## GaAs, F atom occupying an As lattice site, charge +1, spin 1/2, about Cs symmetry
DD-PBE0 on HSE06 geometries results
remark: this charge is never the stable one
net spin on all the As atoms: 0.30 electrons
net spin on all the F atoms: 0.08 electrons
net spin on all the Ga atoms: 0.62 electrons